rhombohedral Ca2IrRh3 [R-3m], neutral iridium vacancy, 24-atom supercell, referenced to the pure elements by PBEsol -> formation energy 1.46 eV
tetragonal LaIrCoP2 [I-4m2] by r2SCAN -> formation energy -1.02 eV/atom